Calculated properties

r2SCAN+SOC predicts that Hf substituting for Nb (12-fold site) in Nb5Se4 in I4/m (1 in 15) (remark: doubtful: it includes the strain energy of another functional's geometry) has a substitution energy of -0.15 eV.
WC predicts that a thin film exposing the (111) face of Sr2Rh (thickness t ≈ 8 Å) has a work function of 2.36 eV.
TASK gives GaAl2As3 in Pmn21 a theoretical band gap of 2.36 eV.
HSE06 predicts that a neutral scandium monovacancy (V_{Sc}) in ScPt2Zn in No. 139 (32-atom supercell, referenced to the pure elements) (remark: doubtful: it includes the strain energy of another functional's geometry) has a formation energy E_f of 3.71 eV.
r2SCAN+D4 gives substitutional phosphorus on the nitrogen site (P_{N}) in Sr4CaB3N6 in No. 229 (1 out of 12) (remark: doubtful: it includes the strain energy of another functional's geometry) a substitution energy of 1.87 eV.
revM06 predicts that ordered ThPbI0.5Br5.5 in No. 1 has a theoretical band gap of 5.54 eV.
PBEsol+SOC gives Fe substituting for Zn in KLiZnO2 in C2/m (1 in 6) a net spin magnetic moment per cell of 4.013 Bohr magnetons, a largest single-site spin moment (m_max) of 3.345 Bohr magnetons and a largest magnitude of the atomic orbital moment μL of 0.129 Bohr magnetons.
r2SCAN+D4 predicts that substitutional arsenic on the sulfur site (As_{S}) (site 3 of 3) in a sheet of N2S3Cl2 (thiodithiazyl dichloride) (1 out of 15) has a net spin magnetic moment per cell of 1 Bohr magnetons and a largest single-site spin moment (m_max) of 0.151 Bohr magnetons.